{"compound": "SrMn2Sb2", "space_group": "P-3m1, trigonal", "system": "under biaxial strain of +2% in the (0001) plane", "method": "PBEsol+DMFT", "remark": "not the ground state", "calculated E_gap [eV]": 0.00}
{"compound": "InN", "system": "[1-100] axis strained uniaxially by +1.5%", "method": "WC", "calculated E_gap [eV]": 0.00, "lab value": "unstrained InN (P63mc): band gap 0.7 eV (approximate)"}